1. rhombohedral Cd3HgS2Se2 (space group R3m, #160), +3.38% [0001]/[11-20] shear strain: DFT (PBEsol) (remark: without LO-TO splitting) highest optical phonon frequency at Γ 277 1/cm
2. ZrCuAl2 (space group P4/mmm): r2SCAN meta-GGA unit-cell edge length a 4.046 Å, unit cell dimension c 3.962 Å, calculated density 5.345 g/cc, average nearest-neighbor distance 2.831 Å
3. rhombohedral AsBeCs2PRb2 (space group R3m, #160), +2.25% (0001) biaxial strain: DFT (PBEsol) (remark: doubtful) static dielectric constant ε_0 10
4. monoclinic In2NbO8Ta (space group P2, #3): r2SCAN meta-GGA relative permittivity ε_r (electronic contribution, averaged over directions) 4.664, n_∞ (orientational average) 2.159
5. trigonal Bi4GeTe7 (space group P-3m1, #164), -0.8% uniaxial deformation along [11-20]: r2SCAN+rVV10 (remark: without LO-TO splitting) highest optical phonon frequency at Γ 153 1/cm
6. triclinic Cl4SW (space group P-1, #2), at 0.5 gigapascals: rVV10 lowest zone-center optical phonon frequency (negative if imaginary) 48.11 1/cm
7. tetragonal Ag2InSc3 (space group P4/mmm, #123): OFR2 mean atomic volume 20 Å^3/atom
8. tetragonal FeIrLaSi2 (space group I-4m2, #119): HSE06 hybrid DFT lowest zone-center optical phonon frequency (negative if imaginary) 132.4 1/cm
9. Cs3VO4 (space group Imm2): HSE06 hybrid DFT calculated E_gap 5.0 eV
10. CaTaP2 (space group R-3m): PET-OMAD-S (machine-learned potential) modulus of rigidity (Hill average) 63.12 GPa, isotropic Young's modulus in the Voigt–Reuss–Hill (VRH) scheme 156.9 GPa, elastic stiffness coefficient c11 183.3 GPa, elastic stiffness coefficient c12 45.37 GPa, elastic stiffness coefficient c13 73.94 GPa, elastic stiffness coefficient c33 163.2 GPa
11. rhombohedral BiHf2NaO6 (space group R3, #146): DFT (PBEsol) mean atomic volume 13 Å^3/atom
12. tetragonal Ga3PSb2 (space group I-4m2, #119), at 1.5 gigapascals: HSE06 hybrid DFT calculated direct band gap 0.956 eV